First-principles data

Crystal & Case & Functional & Remark & Minimum segregation energy over all sites, relative to a substitutional site in bulk IrAl (negative if bound) [eV] \\
\hline
Ti substituting for Al at the Σ5 (310)[001] symmetric tilt grain boundary in IrAl with the CsCl structure & one solute atom per 0.85 nm² & DFT-r2SCAN & not checked against measurements & -0.60 \\